Simulation summary

DFT-r2SCAN run on CsSrP [P4/nmm] finished: density = 3.56 g/cm³, energy above competing phases = -63 meV/atom, cohesive energy = 2.87 eV/atom
DFT-r2SCAN run on Y6AlSi2 [P-62m] finished: density = 4.32 g/cm³, energy above competing phases = 47 meV/atom, cohesive energy = 4.71 eV/atom, states at Fermi level = 0.53 per eV per atom
DFT-HSE06 run on Nd2PbO [I-42d, tetragonal] finished: density = 8.01 g/cm³, energy above competing phases = 216 meV/atom
r2SCAN+rVV10 run on TaS2 [P-6m2, hexagonal] finished: density = 6.94 g/cm³, energy above competing phases = -12 meV/atom, states at Fermi level = 0.58 per eV per atom; vs observed: TaS2 (phase not stated): density 6.86 g/cm³
DFT-r2SCAN run on CaAuIn [Pnma, orthorhombic] finished: density = 8.15 g/cm³, energy above competing phases = -44 meV/atom, cohesive energy = 3.40 eV/atom, states at Fermi level = 0.38 per eV per atom
DFT-PBEsol run on TaSiAs [P4/nmm] finished: density = 9.94 g/cm³, energy above competing phases = -36 meV/atom, states at Fermi level = 0.24 per eV per atom
r2SCAN+rVV10 run on Tb10In3Bi3 [P-62m, hexagonal] finished: density = 9.14 g/cm³, energy above competing phases = -16 meV/atom, states at Fermi level = 0.49 per eV per atom
r2SCAN+rVV10 run on Cu2ZnSnTe3Se [Cm] finished: density = 5.99 g/cm³, energy above competing phases = 42 meV/atom, cohesive energy = 3.24 eV/atom, states at Fermi level = 0.02 per eV per atom